Task: estimate the HISS result for a Si vacancy near the interface of SiO2 on the (0001) and (000-1) faces of 4H-SiC (0.7 Å inside 4H-SiC from interface 1, SiO2/4H-SiC on the (0001) Si face) (remark: one site in one model; a metastable level in HSE06; includes a wider rearrangement of the stack; its rebonding leaves an atom further out short of a bond; a broken-symmetry spin state; the same calculation in HSE06 missed its lab check).
Answer: trap energy ET − EV for the -1/-2 transition, with EV of 4H-SiC 2.63 eV